Computed values

Q: What does B3LYP-D4/C-PCM with 12 explicit outer waters give for [Cd(H2PO4)(H2O)5]⁺ dissolved in water (octahedral, singlet, ligand bound by 1 phosphoryl O, protonated at phosphoryl O ×2; ligand, in any protonation state: phosphate)?
A: The average Cd–O bond distance for coordinated phosphoryl groups is 2.308 Å, the mean cadmium–oxygen distance for inner-sphere water ligands is 2.350 Å, the number of H-bonds donated by the solute to the outer waters is 9 and the no. of H-bonds accepted from outer H₂O is 5.